{"formula": "Ca2Ni7Rh3", "sg": "P6/mmm", "case": "face: (0 0 1), element: Rh", "xc": "DFT (r2SCAN)", "surface energy of the lowest termination of (001) [J/m²]": 1.04, "work function of the lowest termination of (001) [eV]": 1.91, "share of Rh in (001) as seen from above [%]": 64}